DFT results

According to LAK on r2SCAN geometries, an O atom (bonded to 1 In and 2 Ga; 3.48 Å from the defect) at an O vacancy holding one H (charge +1; as H on metal; the missing O was bonded to 1 In and 2 Ga; nearest metals Ga at 2.0 Å, In at 2.1 Å, Ga at 2.2 Å, Ga at 3.1 Å and In at 3.6 Å) in amorphous In-Ga-Zn oxide (In:Ga:Zn = 1:4:1) (remark: such values missed their lab check; a learned potential made the glass) has a ¹⁷O quadrupolar coupling constant C_Q of 4.87 MHz. According to LAK on r2SCAN geometries, an O atom (bonded to 2 In and 2 Zn at 1.97 to 2.27 Å) in amorphous In-Zn oxide (In:Zn = 1:3) (defect-free, quenched sample 5) (remark: such values missed their lab check; a learned potential made the glass) has a ¹⁷O quadrupolar coupling constant C_Q of -2.45 MHz. At the LAK on r2SCAN geometries level, an O atom (bonded to 2 In and 2 Zn; 2.86 Å from the defect) at an O vacancy holding two H (charge +2; as one H on metal and a hydroxyl; the missing O was bonded to 2 In and 2 Zn; nearest metals Zn at 1.9 Å, In at 2.4 Å, Zn at 2.7 Å, In at 2.7 Å and Zn at 3.1 Å) in amorphous In-Zn-O with In:Zn = 1:2 (remark: such values missed their lab check; a learned potential made the glass) shows a ¹⁷O quadrupolar coupling constant C_Q of 3.09 MHz. At the LAK on r2SCAN geometries level, an O atom (bonded to 1 In and 2 Ga; 2.34 Å from the defect) at interstitial H (charge +1; as a hydroxyl; nearest metals Ga at 2.4 Å, Ga at 2.5 Å, Ga at 2.6 Å, Ga at 3.0 Å and Ga at 3.4 Å) in amorphous In-Ga-O with In:Ga = 1:5 (remark: such values missed their lab check; a learned potential made the glass) shows a ¹⁷O quadrupolar coupling constant C_Q of 5.70 MHz. According to r2SCAN with semicore states, an O atom (bonded to 4 In at 2.10 to 2.39 Å) in amorphous In$_{2}$O$_{3}$ (defect-free quenched configuration #5) (remark: such values missed their lab check; a learned potential made the glass) has a ¹⁷O quadrupolar coupling constant C_Q of 2.15 MHz. According to DFT-r2SCAN, an O atom (bonded to 4 Zn; 3.49 Å from the defect) at interstitial H (charge -1; as a hydroxyl; nearest metals Zn at 2.4 Å, Zn at 2.6 Å, Zn at 2.7 Å, Zn at 2.9 Å and Zn at 3.0 Å) in amorphous In-Zn-O with In:Zn = 1:5 (remark: such values missed their lab check; a learned potential made the glass; it may ionize in a larger cell; metals trap two of the electrons, and in HSE06 such forms are almost never as stable as charge +1) has a ¹⁷O quadrupolar coupling constant C_Q of -1.23 MHz and an electric-field-gradient (EFG) asymmetry η of 0.57. According to HSE06 on r2SCAN geometries, an O atom (bonded to 2 Ga and 1 Zn; 3.64 Å from the defect) at an O vacancy (charge 0; the missing O was bonded to 2 Ga and 1 Zn; nearest metals Ga at 1.5 Å, Ga at 1.7 Å, Ga at 3.5 Å, Ga at 3.6 Å and Zn at 3.6 Å) in amorphous Ga-Zn oxide (Ga:Zn = 1:1) (remark: such values missed their lab check; a learned potential made the glass; includes a lasting rearrangement of the glass) has a ¹⁷O quadrupolar coupling constant C_Q of 5.63 MHz. At the LAK on r2SCAN geometries level, an O atom (neighbours Ga at 1.85 Å (which has 4 O), In at 2.10 Å (5 O), In at 2.30 Å (5 O); 2.93 Å from the defect) at an O vacancy holding one H (charge -1; as H on metal; the missing O was bonded to 2 In and 2 Ga; nearest metals In at 1.9 Å, Ga at 2.1 Å, In at 2.2 Å, Ga at 2.3 Å and Ga at 3.4 Å) in amorphous In-Ga-O with In:Ga = 2:1 (remark: such values missed their lab check; a learned potential made the glass; it may ionize in a larger cell; metals trap two of the electrons, and in HSE06 such forms are almost never as stable as charge +1; includes a lasting rearrangement of the glass) shows a ¹⁷O quadrupolar coupling constant C_Q of 4.59 MHz and an electric-field-gradient (EFG) asymmetry η of 0.36. According to HSE06 on r2SCAN geometries, an O atom (bonded to 2 In and 2 Zn; 3.21 Å from the defect) at an O vacancy holding one H (charge -1; as H on metal; the missing O was bonded to 2 In and 1 Zn; nearest metals In at 1.5 Å, In at 1.8 Å, Zn at 2.1 Å, Ga at 3.3 Å and Zn at 3.5 Å) in low-density amorphous structure of InGaZnO$_{4}$ at 5.24 grams per cubic centimetre (remark: such values missed their lab check; a learned potential made the glass; it may ionize in a larger cell; metals trap two of the electrons, and in HSE06 such forms are almost never as stable as charge +1) has a ¹⁷O quadrupolar coupling constant C_Q of -4.11 MHz. At the LAK on r2SCAN geometries level, an O atom (bonded to 3 Ga; 2.75 Å from the defect) at an O vacancy (charge 0; the missing O was bonded to 3 Ga; nearest metals Ga at 1.4 Å, Ga at 1.7 Å, Ga at 2.5 Å, Ga at 3.3 Å and Ga at 3.4 Å) in amorphous Ga2O3 (remark: such values missed their lab check; a learned potential made the glass) shows a ¹⁷O quadrupolar coupling constant C_Q of 4.97 MHz. According to HSE06 on r2SCAN geometries, an O atom (bonded to 3 In and 1 Ga; to 4 In and 1 Ga without the defect; 2.62 Å from the defect) at interstitial H (charge +1; as a hydroxyl; nearest metals Ga at 2.7 Å, In at 2.7 Å, In at 2.8 Å, In at 2.9 Å and In at 3.0 Å) in amorphous In-Ga-Zn-O (In:Ga:Zn = 4:1:1) (remark: such values missed their lab check; a learned potential made the glass; includes a lasting rearrangement of the glass) has a ¹⁷O quadrupolar coupling constant C_Q of 2.59 MHz. According to HSE06 on r2SCAN geometries, an O atom (bonded to 3 In and 1 Zn; 3.99 Å from the defect) at an O vacancy holding two H (charge 0; as two H on metals; the missing O was bonded to 1 Ga and 3 Zn; nearest metals Zn at 1.9 Å, Zn at 2.0 Å, Zn at 2.5 Å, Ga at 3.2 Å and Zn at 3.3 Å) in amorphous In-Ga-Zn-O (In:Ga:Zn = 2:1:3) (remark: such values missed their lab check; a learned potential made the glass) has a ¹⁷O quadrupolar coupling constant C_Q of -2.97 MHz. According to LAK on r2SCAN geometries, an O atom (bonded to 4 In at 2.08 to 2.40 Å) in amorphous In-Zn-O with In:Zn = 2:1 (defect-free quenched configuration #3) (remark: such values missed their lab check; a learned potential made the glass) has a ¹⁷O quadrupolar coupling constant C_Q of 1.98 MHz. At the LAK on r2SCAN geometries level, an O atom (bonded to 1 Ga and 3 Zn; 3.13 Å from the defect) at an O vacancy (charge +2; the missing O was bonded to 4 Zn; nearest metals Zn at 1.9 Å, Zn at 2.0 Å, Zn at 2.3 Å, Zn at 2.4 Å and Ga at 2.9 Å) in amorphous Ga-Zn-O with Ga:Zn = 1:5 (remark: such values missed their lab check; a learned potential made the glass) shows a ¹⁷O quadrupolar coupling constant C_Q of -2.00 MHz. According to LAK on r2SCAN geometries, an O atom (bonded to 1 Ga and 2 Zn; 3.35 Å from the defect) at an O vacancy holding one H (charge +1; as H on metal; the missing O was bonded to 4 Zn; nearest metals Zn at 1.7 Å, Zn at 2.0 Å, Zn at 2.2 Å, Zn at 2.7 Å and Zn at 3.2 Å) in amorphous Ga-Zn oxide (Ga:Zn = 1:2) (remark: such values missed their lab check; a learned potential made the glass) has a ¹⁷O quadrupolar coupling constant C_Q of 4.91 MHz. At the DFT-r2SCAN level, an O atom (bonded to 1 Ga and 2 Zn; 2.82 Å from the defect) (the higher in coupling of 2 such) at an O vacancy holding two H (charge 0; as two H on metals; the missing O was bonded to 2 Ga and 1 Zn; nearest metals Ga at 2.0 Å, Zn at 2.0 Å, Ga at 2.3 Å, Ga at 3.2 Å and Ga at 3.2 Å) in amorphous Ga-Zn-O with Ga:Zn = 2:1 (remark: such values missed their lab check; a learned potential made the glass) shows a ¹⁷O quadrupolar coupling constant C_Q of 5.40 MHz and an electric-field-gradient (EFG) asymmetry η of 0.47. At the r2SCAN with semicore states level, an O atom (bonded to 1 In, 2 Ga and 1 Zn at 1.88 to 2.18 Å) in amorphous In-Ga-Zn-O (In:Ga:Zn = 1:2:1) (defect-free quenched configuration #8) (remark: such values missed their lab check; a learned potential made the glass) shows a ¹⁷O quadrupolar coupling constant C_Q of 3.67 MHz. At the DFT-r2SCAN level, an O atom (bonded to 3 In; to 4 In without the defect; 2.58 Å from the defect) at an O vacancy holding one H (charge +1; as H on metal; the missing O was bonded to 2 In and 1 Zn; nearest metals Zn at 1.9 Å, In at 2.2 Å, In at 2.6 Å, Zn at 2.7 Å and In at 3.3 Å) in amorphous In-Zn-O with In:Zn = 5:1 (remark: such values missed their lab check; a learned potential made the glass; includes a lasting rearrangement of the glass) shows a ¹⁷O quadrupolar coupling constant C_Q of 5.43 MHz and an electric-field-gradient (EFG) asymmetry η of 0.19. At the DFT-r2SCAN level, an O atom (bonded to 3 In and 1 Zn; 3.94 Å from the defect) at interstitial H (charge -1; as H on metal; nearest metals Zn at 1.7 Å, Zn at 1.8 Å, Zn at 2.8 Å, Zn at 3.1 Å and In at 3.5 Å) in amorphous In-Zn-O with In:Zn = 1:1 (remark: such values missed their lab check; a learned potential made the glass; usually not the lowest form at this charge) shows a ¹⁷O quadrupolar coupling constant C_Q of 2.49 MHz and an electric-field-gradient (EFG) asymmetry η of 0.19. At the HSE06 on r2SCAN geometries level, an O atom (bonded to 2 In, 1 Ga and 1 Zn; 3.67 Å from the defect) at interstitial H (charge -1; as a hydroxyl; nearest metals Ga at 2.3 Å, Zn at 2.5 Å, In at 2.6 Å, Ga at 3.1 Å and In at 3.1 Å) in amorphous In-Ga-Zn-O (In:Ga:Zn = 2:3:1) (remark: such values missed their lab check; a learned potential made the glass; metals trap two of the electrons, and in HSE06 such forms are almost never as stable as charge +1; includes a lasting rearrangement of the glass) shows a ¹⁷O quadrupolar coupling constant C_Q of 2.89 MHz. According to HSE06 on r2SCAN geometries, an O atom (bonded to 2 In and 2 Zn; 3.10 Å from the defect) at an O vacancy holding one H (charge +1; as H on metal; the missing O was bonded to 2 In and 2 Zn; nearest metals Zn at 2.0 Å, In at 2.1 Å, In at 2.1 Å, Ga at 3.7 Å and Ga at 3.7 Å) in amorphous In-Ga-Zn-O (In:Ga:Zn = 5:1:6) (remark: such values missed their lab check; a learned potential made the glass; includes a lasting rearrangement of the glass) has a ¹⁷O quadrupolar coupling constant C_Q of 2.26 MHz. According to DFT-r2SCAN, an O atom (bonded to 1 In, 1 Ga and 1 Zn; 2.71 Å from the defect) at interstitial H (charge -1; as H on metal; nearest metals In at 1.7 Å, Ga at 2.4 Å, Ga at 2.9 Å, In at 2.9 Å and In at 3.2 Å) in amorphous In-Ga-Zn-O (In:Ga:Zn = 3:1:1) (remark: such values missed their lab check; a learned potential made the glass; usually not the lowest form at this charge) has a ¹⁷O quadrupolar coupling constant C_Q of 6.25 MHz and an electric-field-gradient (EFG) asymmetry η of 0.15. According to LAK on r2SCAN geometries, an O atom (bonded to 3 In; to 4 In without the defect; 2.34 Å from the defect) at an O vacancy holding one H (charge -1; as H on metal; the missing O was bonded to 2 In, 1 Ga and 1 Zn; nearest metals Zn at 1.8 Å, Ga at 2.0 Å, In at 2.2 Å, In at 2.6 Å and In at 3.3 Å) in amorphous In-Ga-Zn oxide (In:Ga:Zn = 3:2:1) (remark: such values missed their lab check; a learned potential made the glass; it may ionize in a larger cell; metals trap two of the electrons, and in HSE06 such forms are almost never as stable as charge +1; includes a lasting rearrangement of the glass) has a ¹⁷O quadrupolar coupling constant C_Q of 4.49 MHz. At the r2SCAN with semicore states level, an O atom (bonded to 4 In and 1 Zn at 2.03 to 2.49 Å) in amorphous In-Ga-Zn-O (In:Ga:Zn = 5:1:3) (defect-free quenched configuration #6) (remark: such values missed their lab check; a learned potential made the glass) shows a ¹⁷O quadrupolar coupling constant C_Q of -2.13 MHz.